DFT results

- Ti2Co2Ag [P4/mbm, no. 127]: r2SCAN bulk modulus B 167 GPa
- UZnGa [P6_3/mmc, no. 194]: TM E_form -0.1 eV per atom
- Ta5WSi8 [Amm2]: PBEsol average DOS within approximately ±0.4 eV of the Fermi level 0.396 states/eV per atom
- Cu2CdGeS2Te2 [Ama2]: r2SCAN computed bandgap energy 0.0 eV
- Hf2ZrS3Te3 [P3m1]: HSE06 computed bandgap energy 0.0 eV
- α-Fe2O3: MS-B86bl average DOS within approximately ±0.2 eV of the Fermi level 0.270 states/eV per atom, electron spin polarization in an energy window around EF -32.60 %, maximum spin magnetic moment on a single atom 4.170 μB [observed: ordered moment 5 μB (α, corundum, for Fe, approximate, neutron diffraction)]
- CaCo3SiGe3O12 [R-3, no. 148]: LDA+U conduction-band effective mass 0.39 m0
- LiAlTiSe4 [I-4]: PBEsol S-wave velocity of the polycrystalline material 1.636 km s⁻¹, elastic-constant Debye temperature TD 185.6 K
- SrCa3V2O8 [Amm2, no. 38]: HSE06 net magnetic moment μ 0.1 Bohr magnetons per atom
- WRh4Al3 [I4/mmm]: TPSS computed bandgap energy 0.0 eV
- Sr2AgCd [P2_1/m, no. 11]: PBEsol lowest zone-centre optic mode frequency (negative when imaginary) 47.31 cm-1
- MnPt2Se6 [C2/m, no. 12], AFM stacking of FM (110) layers: rev-vdW-DF2 mean atomic volume 22 A^3/atom
- Pb2GeO4 [I4/mmm, no. 139], keeping the Ca2GeO4 lattice: r2SCAN median photon energy hν for optical transitions 6.907 eV
- Hf3RhNi2Al3 [P-62m]: r2SCAN E_form -0.7 eV per atom
- AgHgS [Ima2, no. 46]: TPSS computed bandgap energy 1.1 eV
- Ta8Co2AlGa [P422, no. 89], -2% biaxial strain parallel to (001): PET-OMat-S (machine-learned potential) strain energy per atom 14.49 meV/atom, mean biaxial stress (tension positive) -7.353 GPa